Computed values

1. subsurface O (interstitial) at stepped Ir(211), O coverage 5.5 atoms/nm² (4 per cell), most weakly bound atom at its most stable site 2.15–4.3 Å below the surface, the rest staying adsorbed: RPBE on rescaled rev-vdW-DF2 geometries (remark: the same calculation in rev-vdW-DF2 missed its lab check on pure metals) energy relative to the O adatom 3.43 eV